Computed values

* WCrFe (space group Imma): PET-OMat-S (machine-learned potential) lowest optical phonon at the zone centre (negative if imaginary) 117.0 cm⁻¹
* ordered Sn₂.₅Si₀.₅N₄ (space group R3̄m, #166): PET-OMat-S (machine-learned potential) lowest optical phonon at the zone centre (negative if imaginary) 101.5 cm⁻¹
* tetragonal CHN (space group I4mm): rVV10 lowest optical phonon at the zone centre (negative if imaginary) 220.6 cm⁻¹
* H₄SrTi (space group R3̄m, #166), under an applied pressure of 2 GPa: PET-MAD-S 1.6 (machine-learned potential) lowest optical phonon at the zone centre (negative if imaginary) 147.7 cm⁻¹